{"compound": "HfPt2SSe5", "space_group": "Cm", "method": "r2SCAN+rVV10", "computed band gap [eV]": 0.78}
{"compound": "Mo3Ta5", "space_group": "P4/mmm", "method": "DFT (r2SCAN)", "density [g/cm³]": 14.59, "mean distance to the nearest neighbour [Å]": 2.766, "lattice constant a [Å]": 3.232, "lattice constant c [Å]": 13.00, "mean distance from the Ta site to its 10 nearest neighbours [Å]": 2.894}
{"compound": "GaIn3P2Sb2", "space_group": "Amm2", "method": "DFT (PBEsol)", "remark": "without LO-TO splitting", "top optical phonon [cm⁻¹]": 288}
{"compound": "Ba2SiO4 (barium orthosilicate)", "space_group": "P21/m", "system": "-3.6% biaxial (100) strain at constant perpendicular cell length", "method": "PBEsol+D3(BJ)", "remark": "doubtful", "hole mass (harmonic mean over directions) [m_e]": 4.870}
{"compound": "ZrTa3Si3Ge", "space_group": "Pm", "method": "revTPSS", "density of states within about 0.2 eV of the Fermi level [states/eV per atom]": 0.531}
{"compound": "FeHfMnSi2", "space_group": "I-4m2", "method": "PET-OMat-S (machine-learned potential)", "shear modulus (Hill average) [GPa]": 74.26, "Young's modulus (Hill average) [GPa]": 194.6, "elastic constant C11 [GPa]": 232.7, "elastic constant C12 [GPa]": 151.5, "elastic constant C13 [GPa]": 125.6, "elastic constant C33 [GPa]": 269.0}
{"compound": "O12WY6", "space_group": "R-3", "method": "MN15-L", "median energy of the optical transitions [eV]": 9.267}
{"compound": "monoclinic Cr5Te8", "method": "MACE-MPA-0 (machine-learned potential)", "volume [Å³ per atom]": 25.8}
{"compound": "SeTeZr", "space_group": "P-3m1", "method": "MACE-MPA-0 (machine-learned potential)", "remark": "doubtful: it includes the strain energy of another functional's geometry", "energy of formation [eV per atom]": -1.12}
{"compound": "Pb2SrTe3", "space_group": "Immm", "method": "DFT (r2SCAN)", "elastic Debye temperature [K]": 182.7}
{"compound": "RuW", "space_group": "Pm-3m", "method": "DFT (PBEsol)", "volume [Å³ per atom]": 14.8}
{"compound": "Na2Se4SnZn", "space_group": "I-42m", "system": "P = 4 GPa", "method": "hybrid DFT (HSE06)", "lattice constant a [Å]": 7.373, "lattice constant c [Å]": 6.429, "density [g/cm³]": 5.188, "mean distance to the nearest neighbour [Å]": 2.647, "shortest distance from Sn to its first shell of neighbours [Å]": 2.517, "longest distance from Sn to its first shell of neighbours [Å]": 2.517}